Computed values

Q: What does r2SCAN+rVV10, calibrated give for AsSb3Zr5 in P63/mcm, no. 193 (element: Sb)?
A: The ¹²¹Sb Mössbauer isomer shift is 1.89 mm/s.

Q: What does r2SCAN+rVV10, calibrated give for CoLi4O6Sb in C2, no. 5?
A: The ¹²¹Sb Mössbauer isomer shift is 7.45 mm/s.

Q: What does r2SCAN+rVV10, calibrated give for LiCoSbO4 in Imma?
A: The ¹²¹Sb Mössbauer isomer shift is 6.68 mm/s.